Computed values

Within SevenNet-0 (machine-learned potential), substitutional indium on the tin site (In_Sn) in La4Ag3Sn [I4/mmm, No. 139] (1 out of 4) is found to have a substitutional energy of 0.59 eV.

Within DFT-PBEsol, substitutional lithium on the nickel site (Li_Ni) in RuPtNi2Si8 [P-1, No. 2] (1 out of 6) is found to have a substitutional energy of 2.51 eV.

Within r²SCAN+SOC, Ga substituting for Ge in TiIrGe [P-62c] (1 in 12) (remark: doubtful: it includes the strain energy of another functional's geometry) is found to have a substitutional energy of -0.14 eV.

Within PET-OMat-S (machine-learned potential), substitutional selenium on the tellurium site (Se_Te) (next to 3 Cu and 1 Sn) in Cu2SnTe3 [Cm, No. 8] (1 out of 15) is found to have a substitutional energy of -0.20 eV.

Within r²SCAN+rVV10, substitutional iron on the manganese site (Fe_Mn) in Mn4Ir7Ge6 [Im-3m, No. 229] (1 out of 8) (remark: not the ground state; doubtful: it includes the strain energy of another functional's geometry) is found to have a substitutional energy of 1.37 eV.

Substitutional antimony on the tin site (Sb_Sn) in Sc3BSn [R-3m, No. 166] (1 out of 7) was studied in DFT (r2SCAN), where its substitutional energy equals -0.55 eV.

Rb substituting for Ba (4-fold site) in Ba3YSb3 [C2/c] (1 in 12) was studied in MS0 (remark: doubtful: it includes the strain energy of another functional's geometry), where its substitutional energy equals 1.80 eV.

Substitutional chlorine on the iodine site (Cl_I) (3-fold site) in CsTlI4 [P21/c, No. 14] (1 out of 16) was studied in SCAN+rVV10, where its substitutional energy equals -0.43 eV.

Mn substituting for V in V2AlC MAX phase [P63/mmc] (1 in 16) was studied in AM05 (remark: doubtful: it includes the strain energy of another functional's geometry), where its substitutional energy equals 0.85 eV.

Within BEEF-vdW, substitutional germanium on the aluminum site (Ge_Al) (next to 3 Cu and 3 Pt) in Pt2NiCuAl6 [P3m1, No. 156] (1 out of 24) is found to have a substitutional energy of 1.32 eV.

Within hybrid DFT (HSE06), La substituting for Ba in Ba2Mg6In [C2/m] (1 in 8) is found to have a substitutional energy of -0.02 eV.

Substitutional aluminum on the zinc site (Al_Zn) in Mo3Zn [Pm-3n, No. 223] (1 out of 8) was studied in DFT-PBEsol, where its substitutional energy equals -1.17 eV.

Within DFT-PBEsol, substitutional zinc on the gallium site (Zn_Ga) in Fe5Ga [C2/m, No. 12] (1 out of 4) is found to have a substitutional energy of 0.60 eV.

Within DFT-PBEsol, substitutional iron on the cobalt site (Fe_Co) in Hf3Co2Zn3 [P31m, No. 157] (1 out of 6) is found to have a substitutional energy of 0.44 eV.

Within MACE-MPA-0 (machine-learned potential), substitutional palladium on the cobalt site (Pd_Co) in MnCo2CSn [P4/mmm, No. 123] (1 out of 12) is found to have a substitutional energy of 0.50 eV.

Within DFT-PBEsol, substitutional nickel on the silver site (Ni_Ag) in LaAg4Zn [F-43m, No. 216] (1 out of 16) is found to have a substitutional energy of 0.21 eV.

Substitutional selenium on the arsenic site (Se_As) (site 7 of 8) in In2GaBAs4 [Pm, No. 6] (1 out of 16) was studied in hybrid DFT (HSE06) (remark: doubtful), where its substitutional energy equals 0.14 eV.

Within hybrid DFT (HSE06), Ag substituting for Pd in MgPd3Au3 [P63/m] (1 in 12) (remark: doubtful: it includes the strain energy of another functional's geometry) is found to have a substitutional energy of 0.42 eV.

Within DFT (r2SCAN), substitutional lithium on the zinc site (Li_Zn) in Ni3ZnC [Pm-3m, No. 221] (1 out of 8) is found to have a substitutional energy of -0.36 eV.

Within DFT-PBEsol, substitutional aluminum on the boron site (Al_B) in AlB2-type yttrium diboride [P6/mmm, No. 191] (1 out of 16) is found to have a substitutional energy of 1.82 eV.

Au substituting for Ag (next to 9 Ag and 3 Cu) in Ag2Cu5Al5 [P3m1] (1 in 8) was studied in rev-vdW-DF2 (remark: doubtful: it includes the strain energy of another functional's geometry), where its substitutional energy equals -0.25 eV.

Mn substituting for Bi (11-fold site) in Au4AgIn3Bi2 [P3m1] (1 in 6) was studied in DFT-PBEsol, where its substitutional energy equals 0.51 eV.

Substitutional bismuth on the niobium site (Bi_Nb) in NbReS4 [P-1, No. 2] (1 out of 6) was studied in HSE06+D3(BJ), where its substitutional energy equals 4.45 eV.

Within rMS-RPBEl, substitutional lead on the silver site (Pb_Ag) in La3Ag2Al7 [R-3m, No. 166] (1 out of 8) (remark: doubtful: it includes the strain energy of another functional's geometry) is found to have a substitutional energy of 1.23 eV.